First-principles data

With MS-PBEl, we obtain for the (100) surface of TaCoNi2 (space group I-4m2) (9.1 Å film) a N(E) within ~0.2 eV of E$_F$ of 0.994 states/eV per atom. With HSE06, we obtain for LuAlLa$_6$O$_2$ (space group Pmma, orthorhombic) (remark: doubtful: it includes the strain energy of another functional's geometry) a formation energy per atom of -1.26 eV atom⁻¹. With r²SCAN+D3(BJ)-ATM, we obtain for barium indate (space group C2/m, monoclinic) (remark: doubtful) a directionally averaged hole effective mass (harmonic mean) of 1.536 m_e. Calculations on a thin (100)-oriented layer of Ni$_3$Ge (about 9 Å thick, with Cu for the outermost Ni) with HSE06 yield a computed bandgap energy of 0.00 eV. Calculations on a Ba-on-Sr substitution (Ba$_\text{Sr}$) in cubic perovskite strontium metasilicate (1 in 8) with HSE06 yield a computed max. energy gap near E$_F$ of 4.648 eV and a computed HOMO-LUMO gap of 4.648 eV. Calculations on a (001) film of Y2Sb (about 8 Å thick, with Lu for the outermost Y) with PBEsol yield a N(E) within ~0.2 eV of E$_F$ of 0.814 states/eV per atom. With DD-r²SCANH+SOC, we obtain for Cu2HgSiS4 (space group Pmn21) a computed max. energy gap near E$_F$ of 1.586 eV and a computed HOMO-LUMO gap of 1.586 eV. With r²SCAN+rVV10, we obtain for CrGe$_2$F$_6$ (space group P$\bar{1}$, triclinic) a largest on-site spin moment of 3.326 μB. With HSE06, we obtain for CaLa$_2$Ag$_5$Au (space group Amm2, orthorhombic) an average volume per atom of 24.9 Å³/atom. With r2SCAN, we obtain for Mg$_2$InAsN$_4$ (space group Pmn2$_1$, orthorhombic) a bulk modulus B$_0$ of 146 GPa. Calculations on the neutral Tl vacancy (V$_\text{Tl}$) in thallium(I) orthoborate (space group P6$_3$/m, hexagonal) (28-atom cell, from the pure elements) with r²SCAN+rVV10 (remark: doubtful: it includes the strain energy of another functional's geometry) yield a formation energy of 1.87 eV. With HSEsol, we obtain for CaNiPN (space group P4/nmm, tetragonal) a N(E) within ~0.2 eV of E$_F$ of 0.290 states/eV per atom.